Computed values

[DFT (r2SCAN)] Al₂GaPtBa (I4mm, #107): formation energy = -0.7 eV per atom
[DFT (r2SCAN)] PaTmN₂Se (I4mm, #107): formation energy = -2.1 eV per atom
[DFT (r2SCAN)] BaRh2IrGa4 (R-3m): formation energy = -0.6 eV per atom
[r2SCAN+rVV10] TiSiTe3 (R-3): formation energy = -0.5 eV per atom
[DFT (r2SCAN)] Pd₁₂Mn₃Ti (P4/mmm, #123): formation energy = -0.4 eV per atom
[DFT (r2SCAN)] AuHf₃C₂ (P6₃/mmc, #194): formation energy = -0.9 eV per atom
[DFT (r2SCAN)] LiAmTiO4 (P4/nmm): formation energy = -3.1 eV per atom
[r2SCAN+rVV10] AlGaIn₂Se₆ (C2/c, #15): formation energy = -0.7 eV per atom
[r2SCAN+rVV10] CuAg₂Br₃ (P3m1, #156): formation energy = -0.3 eV per atom
[DFT (r2SCAN)] BiLaF₆ (Amm2, #38): formation energy = -3.5 eV per atom
[r2SCAN+U+rVV10] Fe₂FrCl₆ (C2, #5): formation energy = -1.3 eV per atom
[r2SCAN+rVV10] RbNCl (P2₁/c, #14): formation energy = -1.5 eV per atom